Simulation summary

compound, case, method, remark, molybdenum 3d5/2 electron binding energy below the Fermi level after calibration against a single experimental peak [eV], Mo 3d5/2 CLS relative to the substrate component [eV]
pristine molybdenum (110) substrate, "surface Mo atom (bonded to 10 Mo, and to O and C of the adsorbate; 0.1 Å above the adsorbate-free surface's top heavy atom; one of 3 alike) beside intact adsorbed Mo(CO)6, coverage 0.89 × 10¹⁴ cm⁻²", RPBE ΔSCF on r2SCAN+rVV10 geometries, "its lab check passed, but had no case like this; partly dissociated, with a bond stretched by over 18%", 227.94, 0.04